First-principles data

Within r²SCAN, Rh_Zn in Mg1 Se8 Zn7 in F-43m (an ordered alloy, on the 4b site with 4 Se neighbours at a mean 2.47 Å) (remark: the spin is unsure) is found to have an on-site magnetic moment of Rh in the 0 charge state, integrated over the PAW sphere of 1.89 Bohr magnetons and an on-site magnetic moment of Rh in the -1 charge state, integrated over the PAW sphere of 1.47 Bohr magnetons.